{"compound": "HfN (hafnium mononitride)", "space_group": "P63/mmc", "system": "(10-10) facet, d_slab = 5.4 Å", "method": "PBEsol", "mean nearest-neighbour distance [Å]": 2.160, "separation of the film's two opposite outermost atomic planes [Å]": 3.986, "shortest interatomic distance [Å]": 2.140}
{"compound": "HfPbS3", "space_group": "Pnma", "system": "(010) facet, d_slab = 3.8 Å", "method": "PBE", "mean nearest-neighbour distance [Å]": 2.450, "separation of the film's two opposite outermost atomic planes [Å]": 2.947, "shortest interatomic distance [Å]": 2.364}
{"compound": "Ga2TeSe", "space_group": "Cm", "system": "sheet, 4 layers", "method": "PBE+D3(BJ)", "mean nearest-neighbour distance [Å]": 2.526, "out-of-plane distance between the outermost atoms [Å]": 19.76, "average interlayer spacing [Å]": 5.470}
{"compound": "Ge2IN", "space_group": "Pmn21", "system": "nanosheet, layer count 1", "method": "rev-vdW-DF2", "mean nearest-neighbour distance [Å]": 2.183, "out-of-plane distance between the outermost atoms [Å]": 6.902, "cell parameter a [Å]": 3.771, "cell length b [Å]": 5.130}
{"compound": "alpha-cadmium(II) sulfate", "system": "(100) facet, d_slab = 9.9 Å", "method": "PBE", "mean nearest-neighbour distance [Å]": 1.623, "separation of the film's two opposite outermost atomic planes [Å]": 8.921, "shortest interatomic distance [Å]": 1.486}
{"compound": "MnRhS4", "space_group": "P21/c", "system": "(010) facet, d_slab = 11.0 Å", "method": "PBEsol", "remark": "doubtful", "mean nearest-neighbour distance [Å]": 2.204, "separation of the film's two opposite outermost atomic planes [Å]": 9.479, "shortest interatomic distance [Å]": 2.119}
{"compound": "BiInSe2Te", "space_group": "R3m", "system": "sheet, 3 layers", "method": "PBE+D3(BJ)", "mean nearest-neighbour distance [Å]": 2.877, "out-of-plane distance between the outermost atoms [Å]": 25.74, "average interlayer spacing [Å]": 9.487}
{"compound": "AsIn3PSb", "space_group": "Imm2", "system": "(100) facet, d_slab = 6.5 Å", "method": "LDA", "mean nearest-neighbour distance [Å]": 2.598, "separation of the film's two opposite outermost atomic planes [Å]": 5.109, "shortest interatomic distance [Å]": 2.526}